crystal & space group & system & functional & result \\
\hline
NaScTiO4 & Pmc2_1, #26 & - & r2SCAN meta-GGA & density 3.89 g/cm³; energy above competing phases 10 meV/atom; cohesive energy 6.26 eV/atom \\
orthorhombic BiSbSe3 & Pnma, #62 & - & r²SCAN+D4 & density 6.66 g/cm³; energy above competing phases 6 meV/atom \\
BaGaN & C2/m, #12 & - & r2SCAN meta-GGA & density 5.19 g/cm³; energy above competing phases 46 meV/atom; cohesive energy 3.85 eV/atom; states at Fermi level 0.24 per eV per atom \\
Ba7PdAl16O32 & P1, #1 & - & r²SCAN0 & density 4.10 g/cm³; energy above competing phases 44 meV/atom \\
Pb7Ni8ZrI8O48 & C2, #5 & - & HSE06 hybrid DFT & density 6.56 g/cm³; energy above competing phases 5 meV/atom \\
Ru3Si & P4/mmm, #123 & - & DFT (PBEsol) & density 10.69 g/cm³; energy above competing phases 84 meV/atom; states at Fermi level 0.66 per eV per atom \\
Ti35Ta & P-6m2, #187 & no spin & r2SCAN meta-GGA & density 4.94 g/cm³; cohesive energy 4.75 eV/atom; states at Fermi level 0.872 per eV per atom \\
Sc4SbTe3 & I4/mmm, #139 & - & r²SCAN+rVV10 & density 5.63 g/cm³; energy above competing phases 51 meV/atom; cohesive energy 4.64 eV/atom; states at Fermi level 0.57 per eV per atom \\
Mg2CdS3 & Cmc21 & - & r2SCAN meta-GGA & density 3.03 g/cm³; energy above competing phases 15 meV/atom; cohesive energy 3.60 eV/atom \\
Fe3CoAl4 & P4/mmm, #123 & - & r2SCAN meta-GGA & density 5.66 g/cm³; energy above competing phases 15 meV/atom; cohesive energy 4.44 eV/atom; states at Fermi level 0.23 per eV per atom \\
Zr2CuAs & P21/m & - & r2SCAN meta-GGA & density 7.39 g/cm³; energy above competing phases 18 meV/atom; cohesive energy 5.35 eV/atom; states at Fermi level 0.66 per eV per atom \\
SrCaYBiO6 & P2_1, #4 & - & r2SCAN meta-GGA & density 6.05 g/cm³; energy above competing phases 3 meV/atom; cohesive energy 5.40 eV/atom \\
Sc16Ge15SiO56 & R-3m, #166 & - & r2SCAN meta-GGA & density 5.15 g/cm³; energy above competing phases 5 meV/atom; cohesive energy 6.06 eV/atom \\
CuHgInTe3 & I-42d, #122 & - & r2SCAN meta-GGA & density 6.60 g/cm³; energy above competing phases 2 meV/atom; cohesive energy 2.57 eV/atom \\
Ca23PbGe4O32 & Cmmm, #65 & - & HSE06 hybrid DFT & density 3.82 g/cm³; energy above competing phases 89 meV/atom \\
InSn2Br5 & I4/mcm, #140 & - & r2SCAN meta-GGA & density 4.85 g/cm³; energy above competing phases 9 meV/atom; cohesive energy 2.76 eV/atom \\